## α-cristobalite SiO2(101) with 4.9 single silanols per nm², reaction O-SiMe2(OMe)* + H2O → O-SiMe2(OH)* + MeOH (co-reactant's ligand exchange; following O-H* + SiMe2(OMe)2 → O-SiMe2(OMe)* + MeOH; the grafted Si is bonded to one O of the surface), 1.63 nm² cell
HSE06-D3(BJ)//r2SCAN+rVV10 with a ωB97M-V cluster correction results
remark: not checked against measurements
energy change on reactant adsorption (adsorbed minus separated): -0.78 eV
reaction energy from separated reactants to separated products: 0.01 eV
net energy change for adsorption plus surface reaction, starting from separated reactants and excluding product desorption: -0.79 eV
energy change on desorption of the product molecule (adsorbed → gas): 0.81 eV

## monoclinic HfO2 (P21/c), Ta on Hf's site next to interstitial H, net spin 1 μB at charge +1 and 0 μB at charge 0, in a metastable form at charge +1
r2SCAN + one-dimensional multiphonon theory with HSE06 coupling results
remark: one charge is never the lowest (negative U); one vibration describes it poorly; from an extrapolated curve; other routes probably dominate; such values missed their lab check badly, and real capture can be far faster
direct nonradiative multiphonon electron capture cross section at T = 300 K, initial charge state +1: 1e-16 cm²